formula, system, method, remark, activation free energy at 80 °C (largest rise from the reactants or any earlier minimum) [kJ/mol], base-10 logarithm of the per-bond Eyring rate in s⁻¹ at 80 °C and an etchant concentration of 1 mol L⁻¹
the aqueous cleavage of the Si-N bond of Si(OH)3-N(SiH3)2 (a cluster model of silicon nitride) by HF, "3 further explicit waters, etchant at 1 mol/L, associative path", ωB97M-V/SMD//B3LYP-D4, this method missed its lab check; the change with temperature is unreliable; ωB97M-V's Si-N barriers are far below those from measured etch rates, 74.0, 1.9